First-principles data

rev-vdW-DF2 gives the decomposition of surface-bound CH3CH2I to surface-bound CH3CHI and H on Ru(0001) with 5.9 coadsorbed Cl atoms per nm² (supercell area of 1.02 nm²) (remark: this method missed its lab check on clean surfaces' barriers; the barrier may be too high, as the path starts above the reactants' lowest state; any barrier to entering the layer is left out) an energy of the transition state relative to the gas-phase reactant of -0.19 eV.